Calculated properties

* Cd4Be3SeTe6 (#160): PET-MAD-S 1.6 (machine-learned potential) lowest optical phonon frequency at Γ (imaginary shown as negative) 19.56 cm-1
* TaSbF (#156): rev-vdW-DF2 density of electronic states g(E) within roughly 0.2 eV on either side of the Fermi level 0.377 states/eV per atom, Fermi-surface average of v_F 5.879 10⁵ m/s
* W5Re12Mn12 (#160): PBE a-axis lattice constant 13.16 Å, lattice parameter c 8.050 Å
* LaAg2Al3 (#191): PBEsol incompressibility 93 GPa
* Ga5AlN6 (#157), (0001) biaxial strain, ε = -0.75%: HSE06@PBE calculated band-gap energy 3.39 eV
* HfVO4 (#7), opposite spins on successive (001) layers: PBEsol D_calc 7.773 g/cm3, avg. NN distance r_NN 1.888 Å
* HfZr2TaSe8 (#10): PBE+D3(BJ) shortest Se–neighbor distance in the first coordination shell 2.613 Å, largest Se–ligand distance in the first coordination shell 2.677 Å
* Sc6Cr8Rh7Ga8 (Fm-3m): PBE maximum local spin moment 0.530 μ_B
* K (Im-3m): PBE elastic stiffness constant C44 2.75 GPa, ν_VRH 0.347; vs observed: C44 1.88 GPa (cubic, single crystal, 295 K), Poisson's ratio 0.352
* ordered Sc0.8Al0.2N (#166): LDA V/N 10.3 Å³/atom
* IrRhPd2 (#12), uniaxially strained by -2% along [001]: PBEsol V/N 14.0 Å³/atom
* Sn3Ge2C9 (#160): PBE V/N 12.2 Å³/atom
* MoSeTe (#187), (0001) biaxial strain, ε = +1.5%: rev-vdW-DF2 a-axis lattice constant 3.475 Å, lattice parameter c 27.01 Å, D_calc 7.114 g/cm3, avg. NN distance r_NN 2.637 Å, shortest Te–neighbor distance in the first coordination shell 2.726 Å, largest Te–ligand distance in the first coordination shell 2.735 Å
* Cu3Ti4O12 (#204), at the lattice parameters of Cu3Sn4O12: r2SCAN avg. NN distance r_NN 1.962 Å, ⟨d_NN⟩ (Ti site, 6-fold coordination) 2.041 Å
* BAlAsSb (#25): PBE V/N 21.2 Å³/atom
* Li2SbPO6 (R-3): LDA calculated minimum direct band gap 2.766 eV
* PdAu (Fd-3m): PBE (remark: doubtful: it includes the strain energy of another functional's geometry) E − E(R-3m ordering) -1.497 meV/atom
* AuNi3 (#221): WC calculated band-gap energy 0.00 eV
* zinc sulphide (ZnS) (#156): PET-MAD-S 1.6+D3(BJ) (machine-learned potential) ΔE_f -0.71 eV atom⁻¹; vs observed: ZnS (sphalerite, F-43m): formation enthalpy -205.98 kJ/mol, or -1.0674 eV/atom (298.15 K)
* In2AlN3 (#119): PBE θ_D from the mean sound velocity 467.6 K
* BaFe2TiO6 (#146): PBE magnetization M 0.00 μB/atom
* Hf2Nb3N5 (#166), P = 20 GPa: r2SCAN density of electronic states g(E) within roughly 0.2 eV on either side of the Fermi level 0.360 states/eV per atom
* Zn2SSe (P3m1): PBEsol V/N 20.7 Å³/atom
* Sc3Ga2AlN6 (#8): r2SCAN electron band mass 0.35 m0